{"formula": "amorphous gallium-zinc oxide (1:1 Ga:Zn)", "case": "Ga atom (with a share of the trapped electrons; neighbours O at 1.83, 1.92 and 1.94 Å; nearest metal Zn at 2.35 Å; 3.32 Å from the defect) at interstitial H (charge -1; as a hydroxyl; nearest metals Zn at 2.5 Å, Ga at 2.6 Å, Ga at 2.6 Å, Zn at 2.7 Å and Zn at 2.9 Å)", "xc": "HSE06 ΔSCF on r²SCAN geometries", "remark": "not checked against measurements; a learned potential made the glass; metals trap two of the electrons; without the cell's charged background, about 0.2 eV higher per unit of positive charge", "ΔEB(Ga 2p) with respect to the pristine-film Ga average [eV]": -0.97}
{"formula": "amorphous gallium-zinc oxide (5:1 Ga:Zn)", "case": "Ga atom (neighbours O at 1.82, 1.83, 1.87 and 1.92 Å; nearest metal Ga at 2.98 Å; 2.06 Å from the defect) at an O vacancy (charge +2; the missing O was bonded to 3 Ga; nearest metals Ga at 2.0 Å, Ga at 2.1 Å, Ga at 2.7 Å, Ga at 2.9 Å and Ga at 3.3 Å)", "xc": "r²SCAN ΔSCF", "remark": "not checked against measurements; a learned potential made the glass; includes a lasting rearrangement of the glass; without the cell's charged background, about 0.2 eV higher per unit of positive charge", "ΔEB(Ga 2p) with respect to the pristine-film Ga average [eV]": 0.63}
{"formula": "amorphous indium-gallium oxide (1:5 In:Ga)", "case": "metal atom (of those within 4 Å) whose 1s level changes most at an O vacancy (charge +2)", "xc": "LAK ΔSCF on r²SCAN geometries", "remark": "not checked against measurements; a learned potential made the glass; without the cell's charged background, about 0.2 eV higher per unit of positive charge; some sites include a lasting rearrangement of the glass", "mean Ga 2p core-level binding-energy shift over 32 Ga sites (relative to the Ga mean in the defect-free film) [eV]": 0.40, "lowest Ga 2p chemical shift from the mean gallium binding energy in the defect-free film (32 sites where the atom is gallium) [eV]": -0.78, "Ga 2p binding energy minus its mean over Ga atoms in the defect-free film, highest of 32 sites where the atom in question is Ga [eV]": 1.08, "average Ga 2p binding energy shift of the 28 Ga atoms coordinated by 4 O, with respect to the Ga average in the defect-free film [eV]": 0.47, "average Ga 2p binding energy shift of the 4 Ga atoms coordinated by 5 O, with respect to the Ga average in the defect-free film [eV]": -0.11}
{"formula": "SiO2 on the polar faces of GaN", "case": "Ga atom (bonded to 3 N at 1.85 to 1.87 Å; 0.0 Å from the defect's centre; 1.1 Å into the GaN from the interface at the Ga face (0001) of GaN) at a Ga dangling bond (backed by three N) (charge +1; 1.1 Å into the GaN from the interface at the Ga face (0001) of GaN) in a stack", "xc": "PBEsol ΔSCF on HSE06 geometries", "remark": "atoms' shifts narrowly missed their lab check; one small model of the interface", "Ga 2p chemical shift relative to the same atom in the absence of the defect [eV]": 1.75, "Ga 2p core-level shift in the initial-state approximation, with respect to the same atom in the absence of the defect [eV]": 1.79, "final-state term of ΔEB(Ga 2p) relative to the same atom in the defect-free model [eV]": -0.04}